First-principles data

Fr2NaInBr6 (space group Fm-3m), neutral Fr vacancy, 30-atom cell
functional: r2SCAN meta-GGA
average nearest-neighbor outward relaxation at the defect site: 0.049 angstrom
maximum host-atom displacement Δr_max: 0.081 angstrom

Li₂H₄O₂BrI (space group Pmm2), neutral iodine-on-bromine antisite, 40-atom cell
functional: HSE06 hybrid DFT
average nearest-neighbor outward relaxation at the defect site: 0.070 angstrom
maximum host-atom displacement Δr_max: 0.144 angstrom

W₂NbS₃Se₃ (space group P3m1), neutral tungsten vacancy (site 2 of 2), 36-atom cell
functional: r2SCAN+rVV10
average nearest-neighbor outward relaxation at the defect site: 0.018 angstrom
maximum host-atom displacement Δr_max: 0.173 angstrom

ordered PbSe₀.₃₇₅Te₀.₆₂₅ (space group Pmm2), neutral tellurium vacancy (site 1 of 3), 32-atom cell
functional: HSE06 hybrid DFT
average nearest-neighbor outward relaxation at the defect site: -0.127 angstrom
maximum host-atom displacement Δr_max: 0.396 angstrom

MoWTaSi₆ (space group I4mm), neutral silicon vacancy (next to 4 Mo, 5 Si and 1 W), 36-atom cell
functional: r2SCAN meta-GGA
average nearest-neighbor outward relaxation at the defect site: -0.016 angstrom
maximum host-atom displacement Δr_max: 0.129 angstrom

InSb5Te9 (space group P3m1), neutral In-on-Sb antisite (site 3 of 5), 45-atom cell
functional: r2SCAN+rVV10
average nearest-neighbor outward relaxation at the defect site: -0.050 angstrom
maximum host-atom displacement Δr_max: 0.059 angstrom

Pt₂BaP (space group I4₁/amd), neutral barium vacancy, 32-atom cell
functional: r2SCAN meta-GGA
average nearest-neighbor outward relaxation at the defect site: 0.058 angstrom
maximum host-atom displacement Δr_max: 0.184 angstrom

Ta₂ZnN₄ (space group Fd-3m), neutral nitrogen vacancy, 28-atom cell
functional: r2SCAN meta-GGA
average nearest-neighbor outward relaxation at the defect site: 0.025 angstrom
maximum host-atom displacement Δr_max: 0.217 angstrom

Co₁₂MoNb₂Ta (space group I4mm), neutral molybdenum-on-niobium antisite (site 1 of 2), 32-atom cell
functional: r2SCAN meta-GGA
average nearest-neighbor outward relaxation at the defect site: -0.030 angstrom
maximum host-atom displacement Δr_max: 0.032 angstrom

ordered ScTa₀.₅Nb₀.₅O₄ (space group C2), neutral scandium vacancy (site 1 of 2), 24-atom cell
functional: HSE06 hybrid DFT
average nearest-neighbor outward relaxation at the defect site: 0.169 angstrom
maximum host-atom displacement Δr_max: 0.462 angstrom

ordered TiMnRhGa₀.₅Al₀.₅ (space group P-4m2), neutral gallium vacancy, 32-atom cell
functional: DFT (PBEsol)
average nearest-neighbor outward relaxation at the defect site: -0.145 angstrom
maximum host-atom displacement Δr_max: 0.191 angstrom

AlCoHf (space group P31m), neutral cobalt vacancy (6-fold site), 27-atom cell
functional: r2SCAN meta-GGA
average nearest-neighbor outward relaxation at the defect site: -0.176 angstrom
maximum host-atom displacement Δr_max: 0.250 angstrom

ZnCd₂S₂Te (space group Cm), neutral zinc-on-tellurium antisite, 36-atom cell
functional: r2SCAN meta-GGA
average nearest-neighbor outward relaxation at the defect site: -0.145 angstrom
maximum host-atom displacement Δr_max: 0.660 angstrom

AuPt₂Mg₃ (space group P4/mmm), neutral magnesium-on-gold antisite, 54-atom cell
functional: r2SCAN meta-GGA
average nearest-neighbor outward relaxation at the defect site: 0.018 angstrom
maximum host-atom displacement Δr_max: 0.130 angstrom

CaYAgCu (space group F-43m), neutral Ca vacancy, 32-atom cell
functional: r2SCAN meta-GGA
average nearest-neighbor outward relaxation at the defect site: 0.072 angstrom
maximum host-atom displacement Δr_max: 0.126 angstrom

Cd2Zn3SSe4 (space group R3m), neutral Cd vacancy (next to 4 Se), 30-atom cell
functional: r2SCAN meta-GGA
average nearest-neighbor outward relaxation at the defect site: -0.242 angstrom
maximum host-atom displacement Δr_max: 0.280 angstrom

Ir₂CaSiGe (space group I4mm), neutral calcium vacancy, 25-atom cell
functional: r2SCAN meta-GGA
average nearest-neighbor outward relaxation at the defect site: -0.002 angstrom
maximum host-atom displacement Δr_max: 0.058 angstrom

Mg2InVO6 (space group R3), neutral In vacancy, 40-atom cell
functional: DFT (PBEsol)
average nearest-neighbor outward relaxation at the defect site: 0.193 angstrom
maximum host-atom displacement Δr_max: 0.211 angstrom

CaLiAs (space group P4/nmm), neutral calcium-on-lithium antisite, 24-atom cell
functional: DFT (PBEsol)
average nearest-neighbor outward relaxation at the defect site: 0.096 angstrom
maximum host-atom displacement Δr_max: 0.115 angstrom

WPt9In2 (space group P4/mmm), neutral In vacancy, 24-atom cell
functional: r2SCAN meta-GGA
average nearest-neighbor outward relaxation at the defect site: -0.053 angstrom
maximum host-atom displacement Δr_max: 0.122 angstrom

Bi₂Sn₆Pd (space group P31m), neutral bismuth vacancy, 27-atom cell
functional: DFT (PBEsol)
average nearest-neighbor outward relaxation at the defect site: -0.090 angstrom
maximum host-atom displacement Δr_max: 0.200 angstrom

Au₂RhY (space group P4/mmm), neutral rhodium vacancy, 32-atom cell
functional: r2SCAN meta-GGA
average nearest-neighbor outward relaxation at the defect site: 0.013 angstrom
maximum host-atom displacement Δr_max: 0.080 angstrom

SrNiGe2 (space group R-3m), neutral Ge-on-Ni antisite, 32-atom cell
functional: r2SCAN meta-GGA
average nearest-neighbor outward relaxation at the defect site: 0.208 angstrom
maximum host-atom displacement Δr_max: 0.209 angstrom

WPt12 (space group Im-3), neutral Pt vacancy, 26-atom cell
functional: r2SCAN meta-GGA
average nearest-neighbor outward relaxation at the defect site: -0.047 angstrom
maximum host-atom displacement Δr_max: 0.099 angstrom

Al₃MnZr₃Si₂ (space group P-62m), neutral zirconium vacancy, 27-atom cell
functional: r2SCAN meta-GGA
average nearest-neighbor outward relaxation at the defect site: -0.015 angstrom
maximum host-atom displacement Δr_max: 0.144 angstrom

ZnBa₂S₃ (space group Pnma), neutral zinc vacancy, 48-atom cell
functional: r2SCAN meta-GGA
average nearest-neighbor outward relaxation at the defect site: 0.041 angstrom
maximum host-atom displacement Δr_max: 0.150 angstrom

TaHf₂Se₄Te₂ (space group P3m1), neutral selenium vacancy (site 2 of 4), 36-atom cell
functional: r2SCAN+D3(BJ)
average nearest-neighbor outward relaxation at the defect site: -0.014 angstrom
maximum host-atom displacement Δr_max: 0.031 angstrom

SrHOI (space group P6₃mc), neutral hydrogen vacancy, 32-atom cell
functional: HSE06 hybrid DFT
average nearest-neighbor outward relaxation at the defect site: 0.218 angstrom
maximum host-atom displacement Δr_max: 0.218 angstrom

ZnCaSi (space group P6₃/mmc), neutral calcium vacancy, 54-atom cell
functional: r2SCAN meta-GGA
average nearest-neighbor outward relaxation at the defect site: -0.023 angstrom
maximum host-atom displacement Δr_max: 0.096 angstrom

YSc4In3N8 (space group C2/m), neutral N vacancy (next to 2 In and 4 Sc), 32-atom cell
functional: r2SCAN meta-GGA
average nearest-neighbor outward relaxation at the defect site: 0.043 angstrom
maximum host-atom displacement Δr_max: 0.154 angstrom

Pt₂S₃ (space group R-3m), neutral sulfur vacancy (site 3 of 3), 40-atom cell
functional: r2SCAN+rVV10
average nearest-neighbor outward relaxation at the defect site: 0.039 angstrom
maximum host-atom displacement Δr_max: 0.354 angstrom

IrCu2Al4 (space group Cmmm), neutral Cu-on-Al antisite (12-fold site), 28-atom cell
functional: r2SCAN meta-GGA
average nearest-neighbor outward relaxation at the defect site: -0.023 angstrom
maximum host-atom displacement Δr_max: 0.093 angstrom